Zr2Ti2CN3 (R3m), +1.2% uniaxial strain along [0001] by DFT (r2SCAN) → cell parameter a 3.143 Å, unit-cell parameter c 31.14 Å, density 6.214 g/cc, average nearest-neighbor distance ⟨dNN⟩ 2.202 Å, minimum first-shell coordination distance d_min of Zr 2.260 Å, maximum distance from Zr to its first-shell neighbors 2.305 Å
Nb5CoRu5Pt (Imm2) by r²SCAN+rVV10 → formation energy -0.3 eV atom⁻¹